DFT results

r2SCAN+rVV10 gives a bilayer of GaSe-type In2SSe (S-In-In-Se from the bottom) in AbbA CaaC stacking (stacking listed bottom to top, anions in uppercase) (remark: not checked against measurements) a relative stacking energy (AbbA BccB set to zero) of 1.19 meV per unit cell, a potential step ΔV (upper minus lower vacuum) of 301.6 mV and a sheet density of electrons donated by the lower layer to the upper layer of 0.84 ×10¹² cm⁻².

HSE06-D3(BJ) on r2SCAN+rVV10 geometries predicts that a parallel bilayer of GaSe-type InS in AbbA AbbA stacking (sites lettered from the bottom, anions in capitals) (remark: not checked against measurements; sensitive to the layer spacing, which this method didn't relax) has a relative stacking energy (AbbA BccB set to zero) of 126.45 meV per unit cell.

rev-vdW-DF2 predicts that a bilayer of GaSe-type Ga2SSe (S-Ga-Ga-Se from the bottom) on GaS in AbbA AbbA stacking (stacking sequence read from the bottom up, capital letters denote anions, lattice-matched by strain) (remark: not checked against measurements; sensitive to the choice of valence shells) has a relative stacking energy (AbbA BccB set to zero) of 65.97 meV per unit cell and a perpendicular distance between facing atomic planes of neighbouring layers of 3.743 Å.